DFT results

We ran r²SCAN+U on LiCrMo2O8 (P2) and found that its ρ is 4.90 g/cm3 and its signed distance to the hull of all other phases (positive above) is 79 meV per atom.
We ran r²SCAN on V3CN (Pnnm) and found that its ρ is 6.01 g/cm3, its signed distance to the hull of all other phases (positive above) is 57 meV per atom, its atomization energy per atom is 6.15 eV/atom and its electronic density of states at the Fermi level N(EF) is 0.60 per eV per atom.
We ran r²SCAN+U+rVV10 on ordered K0.5Na0.5MnO2 (P2_1/m) and found that its ρ is 4.10 g/cm3.
When Na4ReO4N (I4) is calculated with r²SCAN, the ρ is 4.72 g/cm3 and the atomization energy per atom is 4.44 eV/atom.
We ran r²SCAN on LaPtH5 (Pmc2_1) and found that its ρ is 7.68 g/cm3 and its atomization energy per atom is 3.56 eV/atom.
When La2BeCrO6 (Fm-3m) is calculated with r²SCAN, the ρ is 6.77 g/cm3, the signed distance to the hull of all other phases (positive above) is 131 meV per atom and the atomization energy per atom is 6.27 eV/atom.
We ran r²SCAN on Li4MoO5 (P-1) and found that its ρ is 3.85 g/cm3, its signed distance to the hull of all other phases (positive above) is 11 meV per atom and its atomization energy per atom is 4.90 eV/atom.
When LaRh2Si2 (I4/mmm) is calculated with GGA-PBEsol, the ρ is 7.77 g/cm3 and the electronic density of states at the Fermi level N(EF) is 0.58 per eV per atom.
We ran r²SCAN+rVV10 on K2MgCl4 (I4/mmm) and found that its ρ is 2.18 g/cm3, its signed distance to the hull of all other phases (positive above) is 14 meV per atom and its atomization energy per atom is 3.55 eV/atom.
When LuHfBO5 (C2/c) is calculated with GGA-PBE, the ρ is 8.12 g/cm3, the signed distance to the hull of all other phases (positive above) is 166 meV per atom and the atomization energy per atom is 7.10 eV/atom.
When NiMnCl4 (P2/m) is calculated with GGA-PBE, the ρ is 2.81 g/cm3 and the atomization energy per atom is 3.28 eV/atom.
When MgBe3SiC3 (R3m) is calculated with r²SCAN, the ρ is 2.74 g/cm3 and the atomization energy per atom is 5.18 eV/atom.